Compound	Symmetry	System	Theory	Remark	Result	measured
orthorhombic Zn3STe2	C222	-2.25% biaxial strain in the (001) plane, other dimensions held	HSE06 hybrid DFT	-	mean nearest-neighbour (NN) spacing 2.519 Å; minimum first-shell coordination distance d_min of S 2.425 Å; first-shell S bond distance (max.) 2.425 Å	-
hexagonal Ga4SbAs3	P63mc	-	B3PW91	-	computed minimum direct band gap 1.203 eV	GaAs0.75Sb0.25 (alloy, F-43m): band gap = 1.08 eV (film, 300 K, photoemission)
NaClF	I4/mmm	-0.8% biaxial strain in the (110) plane	SCAN0	-	computed electronic band gap 4.64 eV	-
SbInO3	Cm	-	DFT (PBEsol)	doubtful: it relaxed to a cell whose proportions differ from the given one's by over 8%; without LO-TO splitting	top zone-centre optical mode 672 cm^-1	-